Simulation summary

- Si5Ge3Sn2 (Cm): SevenNet-0 (machine-learned potential) B0 58 GPa
- Y2RuPt3Si4 (P-4m2): r2SCAN meta-GGA B0 175 GPa
- Hf5C4N (Immm): MACE-MPA-0 (machine-learned potential) B0 294 GPa
- InMgTiCl6 (P312), in the InCdTiCl6 lattice: GGA-PBEsol B0 17 GPa
- Mn4Fe3Al (Immm): MACE-MPA-0 (machine-learned potential) B0 142 GPa
- AgAl2Se4 (P-42m): MACE-MPA-0 (machine-learned potential) B0 22 GPa
- MgK2SiTeSe3 (Cm): PET-OMat-S (machine-learned potential) B0 19 GPa
- Ti2TaC (P6_3/mmc): HSE06 hybrid DFT (remark: doubtful: the cell is unstable against strain in DFT) B0 184 GPa